When the aqueous conversion of [La(C6H4O2)(H2O)7]⁺ (capped square antiprismatic, singlet, ligand bound by 2 phenolic O) to [La(C6H4O2)(H2O)6]⁺ (dodecahedral, singlet, ligand bound by 2 phenolic O) (balanced by liquid water; ligand, in any protonation state: catecholate) is calculated with LC-ωPBE-D3(BJ)/SMD//B3LYP-D4 with no outer waters (remark: not checked against measurements), the ΔG°(25 °C) is -1.2 kJ/mol.
When the aqueous conversion of [WO2(HPO4)(OH)2(H2O)]²⁻ (distorted octahedral, singlet, ligand bound by 1 phosphoryl O, protonated at phosphoryl O) to [WO2(PO4)(OH)(H2O)]²⁻ (octahedral, singlet, ligand bound by 2 phosphoryl O) (balanced by liquid water; ligand, in any protonation state: phosphate) is calculated with PBE0-D3(BJ)/SMD//B3LYP-D4 with no outer waters (remark: not checked against measurements), the ΔG°(25 °C) is -3.5 kJ/mol.
We ran ωB97M-V/SMD//B3LYP-D4 with 12 explicit outer waters and a learned potential's vibrations on the aqueous conversion of [Ca(NO3)(H2O)6]⁺ (dodecahedral, singlet, ligand bound by 2 O) to [Ca(NO3)(H2O)7]⁺ (dodecahedral, singlet, ligand bound by 1 O) (balanced by liquid water; ligand, in any protonation state: nitrate) (remark: not checked against measurements; unsure by about 10 kJ/mol) and found that its ΔG°(25 °C) is 2.0 kJ/mol.
We ran ωB97M-V/SMD//B3LYP-D4 with no outer waters on the aqueous conversion of [Ti(C6H7O7)(OH)(H2O)3]²⁺ (distorted octahedral, singlet, ligand bound by 1 alcohol O and 1 carboxyl O, protonated at carboxyl O ×3) to [Ti(C6H7O7)(OH)(H2O)4]²⁺ (octahedral, singlet, ligand bound by 1 alcohol O, protonated at carboxyl O ×3) (balanced by liquid water; ligand, in any protonation state: citrate) (remark: not checked against measurements) and found that its ΔG°(25 °C) is 33.9 kJ/mol.
We ran ωB97M-V/SMD//B3LYP-D4 with no outer waters on the aqueous conversion of [Bi(C3H4N2)(OH)(H2O)5]²⁺ (distorted pentagonal bipyramidal, singlet, ligand bound by 1 ring N, protonated at ring N) to [Bi(C3H4N2)(OH)(H2O)3]²⁺ (square pyramidal, singlet, ligand bound by 1 ring N, protonated at ring N) (balanced by liquid water; ligand, in any protonation state: imidazole) (remark: not checked against measurements) and found that its ΔG°(25 °C) is -12.8 kJ/mol.
We ran ωB97M-V/SMD//B3LYP-D4 with no outer waters on the aqueous conversion of [Pb(NO3)2(H2O)2] (roughly pentagonal pyramidal, singlet, ligand bound by 4 O) to [Pb(NO3)2(H2O)4] (pentagonal pyramidal, singlet, ligand bound by 2 O) (balanced by liquid water; ligand, in any protonation state: nitrate) (remark: not checked against measurements; a structure keeps a stray imaginary mode) and found that its ΔG°(25 °C) is 20.2 kJ/mol.
We ran LC-ωPBE-D3(BJ)/SMD//B3LYP-D4 with no outer waters on the aqueous conversion of [Zn(H3SiO4)(H2O)5]⁺ (octahedral, singlet, ligand bound by 1 O, protonated at O ×3) to [Zn(H3SiO4)(H2O)4]⁺ (trigonal bipyramidal, singlet, ligand bound by 1 O, protonated at O ×3) (balanced by liquid water; ligand, in any protonation state: silicate) (remark: not checked against measurements) and found that its ΔG°(25 °C) is 0.5 kJ/mol.
When the aqueous conversion of [MoO2(O2)(H2O)2] (roughly trigonal prismatic, singlet, ligand bound by 2 O) to [MoO(O2)(OH)2(H2O)] (octahedral, singlet, ligand bound by 2 O) (balanced by liquid water; ligand, in any protonation state: peroxide) is calculated with ωB97M-V/SMD//B3LYP-D4 with no outer waters (remark: not checked against measurements), the ΔG°(25 °C) is 1.2 kJ/mol.
When the aqueous conversion of [In(C5H5N)(H2O)5]³⁺ (octahedral, singlet, ligand bound by 1 ring N) to [In(C5H5N)(H2O)6]³⁺ (pentagonal bipyramidal, singlet, ligand bound by 1 ring N) (balanced by liquid water; ligand, in any protonation state: pyridine) is calculated with ωB97M-V/SMD//B3LYP-D4 with no outer waters (remark: not checked against measurements), the ΔG°(25 °C) is 17.5 kJ/mol.
We ran PBE0-D3(BJ)/SMD//B3LYP-D4 with no outer waters on the aqueous conversion of [Hg(C2H3N3)(H2O)5]²⁺ (octahedral, singlet, ligand bound by 1 ring N, protonated at ring N) to [Hg(C2H3N3)(H2O)4]²⁺ (trigonal bipyramidal, singlet, ligand bound by 1 ring N, protonated at ring N) (balanced by liquid water; ligand, in any protonation state: 1,2,4-triazole) (remark: not checked against measurements) and found that its ΔG°(25 °C) is -2.8 kJ/mol.
When the aqueous conversion of [Fe(C2H8N2)2(H2O)2]³⁺ (octahedral, doublet, ligand bound by 4 amine N) to [Fe(C2H9N2)2(OH)2(H2O)2]³⁺ (octahedral, sextet, ligand bound by 2 amine N, protonated at amine N ×2) (balanced by liquid water; ligand, in any protonation state: ethylenediamine) is calculated with r²SCAN-D4/SMD//B3LYP-D4 with no outer waters (remark: not checked against measurements), the ΔG°(25 °C) is -22.0 kJ/mol.
When the aqueous conversion of [Zn(C2H3N4)(H2O)5]⁺ (octahedral, singlet, ligand bound by 1 ring N) to [Zn(C2H4N4)(OH)(H2O)2]⁺ (tetrahedral, singlet, ligand bound by 1 ring N, protonated at ring N) (balanced by liquid water; ligand, in any protonation state: 3-amino-1,2,4-triazole) is calculated with PBE0-D3(BJ)/SMD//B3LYP-D4 with no outer waters (remark: not checked against measurements), the ΔG°(25 °C) is -17.3 kJ/mol.